Simulation summary

1. ScCrMn (space group I2_12_12_1): r2SCAN meta-GGA plasma energy ħω_p 1.15 eV, r.m.s. Fermi speed 1.60 ×10⁵ m/s, ρ_0λ product 66.1 ×10⁻¹⁶ Ω m², minimum plasma energy ħω_p 1.01 eV, largest principal value of ω_p 1.35 eV, ρ × λ (best axis) 54.6 ×10⁻¹⁶ Ω m²
2. Mn3NiAl4 (space group P4/mmm): r2SCAN meta-GGA plasma energy ħω_p 4.04 eV, r.m.s. Fermi speed 4.59 ×10⁵ m/s, ρ_0λ product 15.2 ×10⁻¹⁶ Ω m², minimum plasma energy ħω_p 3.60 eV, largest principal value of ω_p 4.80 eV, ρ × λ (best axis) 12.9 ×10⁻¹⁶ Ω m²
3. Mg3Ru2PdSn3 (space group P-62m): r2SCAN meta-GGA plasma energy ħω_p 3.63 eV, r.m.s. Fermi speed 4.70 ×10⁵ m/s, ρ_0λ product 18.6 ×10⁻¹⁶ Ω m², minimum plasma energy ħω_p 3.26 eV, largest principal value of ω_p 3.79 eV, ρ × λ (best axis) 17.9 ×10⁻¹⁶ Ω m²
4. Ca2RuPt3Si4 (space group P-4m2): r2SCAN meta-GGA plasma energy ħω_p 4.18 eV, r.m.s. Fermi speed 5.34 ×10⁵ m/s, ρ_0λ product 16.2 ×10⁻¹⁶ Ω m², minimum plasma energy ħω_p 3.15 eV, largest principal value of ω_p 4.62 eV, ρ × λ (best axis) 13.3 ×10⁻¹⁶ Ω m²
5. TiV2Pd9 (space group P4/mmm): r2SCAN meta-GGA plasma energy ħω_p 2.48 eV, r.m.s. Fermi speed 2.53 ×10⁵ m/s, ρ_0λ product 23.3 ×10⁻¹⁶ Ω m², minimum plasma energy ħω_p 1.69 eV, largest principal value of ω_p 2.79 eV, ρ × λ (best axis) 18.2 ×10⁻¹⁶ Ω m²
6. La5ZnSe4 (space group I4/mmm): r2SCAN+rVV10 plasma energy ħω_p 2.92 eV, r.m.s. Fermi speed 3.74 ×10⁵ m/s, ρ_0λ product 25.4 ×10⁻¹⁶ Ω m², minimum plasma energy ħω_p 1.80 eV, largest principal value of ω_p 3.35 eV, ρ × λ (best axis) 20.1 ×10⁻¹⁶ Ω m²
7. Y4Ge5Si2 (space group P2/m): r2SCAN meta-GGA plasma energy ħω_p 3.64 eV, r.m.s. Fermi speed 6.19 ×10⁵ m/s, ρ_0λ product 24.6 ×10⁻¹⁶ Ω m², minimum plasma energy ħω_p 2.78 eV, largest principal value of ω_p 4.56 eV, ρ × λ (best axis) 16.7 ×10⁻¹⁶ Ω m²
8. Hf2Co2Si (space group Cmmm): r2SCAN meta-GGA plasma energy ħω_p 2.95 eV, r.m.s. Fermi speed 2.66 ×10⁵ m/s, ρ_0λ product 17.7 ×10⁻¹⁶ Ω m², minimum plasma energy ħω_p 2.29 eV, largest principal value of ω_p 3.34 eV, ρ × λ (best axis) 14.4 ×10⁻¹⁶ Ω m²
9. HfNi2Si2 (space group I4/mmm): r2SCAN meta-GGA plasma energy ħω_p 5.52 eV, r.m.s. Fermi speed 5.79 ×10⁵ m/s, ρ_0λ product 9.72 ×10⁻¹⁶ Ω m², minimum plasma energy ħω_p 4.80 eV, largest principal value of ω_p 6.73 eV, ρ × λ (best axis) 7.16 ×10⁻¹⁶ Ω m²
10. NiMnTe (space group F-43m): r2SCAN meta-GGA plasma energy ħω_p 0.35 eV, r.m.s. Fermi speed 2.14 ×10⁵ m/s, ρ_0λ product 988 ×10⁻¹⁶ Ω m², transport spin polarization 97 %
11. Mg2NiRh (space group P4/mmm): r2SCAN meta-GGA plasma energy ħω_p 5.21 eV, r.m.s. Fermi speed 6.37 ×10⁵ m/s, ρ_0λ product 13.0 ×10⁻¹⁶ Ω m², minimum plasma energy ħω_p 4.82 eV, largest principal value of ω_p 5.40 eV, ρ × λ (best axis) 11.8 ×10⁻¹⁶ Ω m²
12. TbAuAl (space group Pnma): r2SCAN meta-GGA plasma energy ħω_p 3.43 eV, r.m.s. Fermi speed 4.23 ×10⁵ m/s, ρ_0λ product 19.0 ×10⁻¹⁶ Ω m², minimum plasma energy ħω_p 2.62 eV, largest principal value of ω_p 4.48 eV, ρ × λ (best axis) 11.0 ×10⁻¹⁶ Ω m²
13. Ca3Ir4Ge4 (space group I-43m): r2SCAN meta-GGA plasma energy ħω_p 2.14 eV, r.m.s. Fermi speed 2.27 ×10⁵ m/s, ρ_0λ product 31.0 ×10⁻¹⁶ Ω m²
14. Ta5Nb6Au (space group Immm): r2SCAN meta-GGA plasma energy ħω_p 4.94 eV, r.m.s. Fermi speed 4.29 ×10⁵ m/s, ρ_0λ product 9.48 ×10⁻¹⁶ Ω m², minimum plasma energy ħω_p 4.26 eV, largest principal value of ω_p 5.87 eV, ρ × λ (best axis) 7.18 ×10⁻¹⁶ Ω m²
15. ScMgIn6 (space group P4/mmm): r2SCAN meta-GGA plasma energy ħω_p 6.44 eV, r.m.s. Fermi speed 8.57 ×10⁵ m/s, ρ_0λ product 10.7 ×10⁻¹⁶ Ω m², minimum plasma energy ħω_p 6.37 eV, largest principal value of ω_p 6.47 eV, ρ × λ (best axis) 10.7 ×10⁻¹⁶ Ω m²
16. Ca2CuGa3 (space group Pmm2): r2SCAN meta-GGA plasma energy ħω_p 5.39 eV, r.m.s. Fermi speed 7.71 ×10⁵ m/s, ρ_0λ product 13.7 ×10⁻¹⁶ Ω m², minimum plasma energy ħω_p 3.92 eV, largest principal value of ω_p 7.09 eV, ρ × λ (best axis) 8.69 ×10⁻¹⁶ Ω m²
17. Sr2Ag2Al3 (space group C2/m): r2SCAN meta-GGA plasma energy ħω_p 4.23 eV, r.m.s. Fermi speed 6.28 ×10⁵ m/s, ρ_0λ product 19.5 ×10⁻¹⁶ Ω m², minimum plasma energy ħω_p 3.50 eV, largest principal value of ω_p 4.60 eV, ρ × λ (best axis) 16.7 ×10⁻¹⁶ Ω m²
18. CaNiCuSi (space group R3m): r2SCAN meta-GGA plasma energy ħω_p 5.31 eV, r.m.s. Fermi speed 6.97 ×10⁵ m/s, ρ_0λ product 13.2 ×10⁻¹⁶ Ω m², minimum plasma energy ħω_p 1.88 eV, largest principal value of ω_p 6.37 eV, ρ × λ (best axis) 9.40 ×10⁻¹⁶ Ω m²
19. In2MoTeO8 (space group Cmmm): r2SCAN meta-GGA plasma energy ħω_p 1.04 eV, r.m.s. Fermi speed 3.76 ×10⁵ m/s, ρ_0λ product 193 ×10⁻¹⁶ Ω m², minimum plasma energy ħω_p 0.17 eV, largest principal value of ω_p 1.77 eV, ρ × λ (best axis) 69.6 ×10⁻¹⁶ Ω m²
20. AuZn2Ga8 (space group C2/m): r2SCAN meta-GGA plasma energy ħω_p 5.57 eV, r.m.s. Fermi speed 8.87 ×10⁵ m/s, ρ_0λ product 15.2 ×10⁻¹⁶ Ω m², minimum plasma energy ħω_p 4.69 eV, largest principal value of ω_p 6.54 eV, ρ × λ (best axis) 11.4 ×10⁻¹⁶ Ω m²
21. ScWRu2 (space group P4/mmm): r2SCAN meta-GGA plasma energy ħω_p 4.07 eV, r.m.s. Fermi speed 3.59 ×10⁵ m/s, ρ_0λ product 12.2 ×10⁻¹⁶ Ω m², minimum plasma energy ħω_p 2.57 eV, largest principal value of ω_p 4.64 eV, ρ × λ (best axis) 9.85 ×10⁻¹⁶ Ω m²
22. Nb2(PO4)3 (space group C2/c): r2SCAN meta-GGA plasma energy ħω_p 0.56 eV, r.m.s. Fermi speed 1.06 ×10⁵ m/s, ρ_0λ product 186 ×10⁻¹⁶ Ω m², minimum plasma energy ħω_p 0.18 eV, largest principal value of ω_p 0.88 eV, ρ × λ (best axis) 79.5 ×10⁻¹⁶ Ω m²
23. LaCu2Al2 (space group I4/mmm): r2SCAN meta-GGA plasma energy ħω_p 5.16 eV, r.m.s. Fermi speed 5.78 ×10⁵ m/s, ρ_0λ product 11.3 ×10⁻¹⁶ Ω m², minimum plasma energy ħω_p 4.14 eV, largest principal value of ω_p 5.60 eV, ρ × λ (best axis) 9.60 ×10⁻¹⁶ Ω m²
24. Hf3Ru4Ga (space group R-3m): r2SCAN meta-GGA plasma energy ħω_p 4.03 eV, r.m.s. Fermi speed 4.87 ×10⁵ m/s, ρ_0λ product 16.1 ×10⁻¹⁶ Ω m², minimum plasma energy ħω_p 3.95 eV, largest principal value of ω_p 4.18 eV, ρ × λ (best axis) 14.9 ×10⁻¹⁶ Ω m²
25. TiNi5Sb (space group P4/mmm): r2SCAN meta-GGA plasma energy ħω_p 2.24 eV, r.m.s. Fermi speed 1.95 ×10⁵ m/s, ρ_0λ product 23.2 ×10⁻¹⁶ Ω m², minimum plasma energy ħω_p 1.89 eV, largest principal value of ω_p 2.39 eV, ρ × λ (best axis) 20.3 ×10⁻¹⁶ Ω m²
26. BaNi2Sn2 (space group P4/nmm): r2SCAN meta-GGA plasma energy ħω_p 3.84 eV, r.m.s. Fermi speed 4.41 ×10⁵ m/s, ρ_0λ product 15.6 ×10⁻¹⁶ Ω m², minimum plasma energy ħω_p 2.76 eV, largest principal value of ω_p 4.27 eV, ρ × λ (best axis) 12.3 ×10⁻¹⁶ Ω m²
27. La4CoCu (space group P21/m): r2SCAN meta-GGA plasma energy ħω_p 2.63 eV, r.m.s. Fermi speed 2.73 ×10⁵ m/s, ρ_0λ product 21.1 ×10⁻¹⁶ Ω m², minimum plasma energy ħω_p 2.32 eV, largest principal value of ω_p 3.12 eV, ρ × λ (best axis) 15.3 ×10⁻¹⁶ Ω m²
28. A15 Mo3Ge: r2SCAN meta-GGA plasma energy ħω_p 5.77 eV, r.m.s. Fermi speed 6.32 ×10⁵ m/s, ρ_0λ product 9.50 ×10⁻¹⁶ Ω m²
29. Y4NiIn3 (space group P4/mmm): r2SCAN meta-GGA plasma energy ħω_p 3.94 eV, r.m.s. Fermi speed 5.23 ×10⁵ m/s, ρ_0λ product 18.0 ×10⁻¹⁶ Ω m², minimum plasma energy ħω_p 3.14 eV, largest principal value of ω_p 4.29 eV, ρ × λ (best axis) 15.5 ×10⁻¹⁶ Ω m²
30. Ni6IrPd (space group P4/mmm): r2SCAN meta-GGA plasma energy ħω_p 5.72 eV, r.m.s. Fermi speed 3.62 ×10⁵ m/s, ρ_0λ product 7.24 ×10⁻¹⁶ Ω m², minimum plasma energy ħω_p 5.44 eV, largest principal value of ω_p 5.86 eV, ρ × λ (best axis) 6.58 ×10⁻¹⁶ Ω m²
31. CrMnZn (space group Imm2): r2SCAN meta-GGA plasma energy ħω_p 3.52 eV, r.m.s. Fermi speed 4.83 ×10⁵ m/s, ρ_0λ product 21.8 ×10⁻¹⁶ Ω m², minimum plasma energy ħω_p 1.14 eV, largest principal value of ω_p 4.93 eV, ρ × λ (best axis) 10.3 ×10⁻¹⁶ Ω m²
32. Y2PtSi2 (space group P4/mbm): r2SCAN meta-GGA plasma energy ħω_p 1.72 eV, r.m.s. Fermi speed 2.56 ×10⁵ m/s, ρ_0λ product 48.0 ×10⁻¹⁶ Ω m², minimum plasma energy ħω_p 1.61 eV, largest principal value of ω_p 1.91 eV, ρ × λ (best axis) 40.9 ×10⁻¹⁶ Ω m²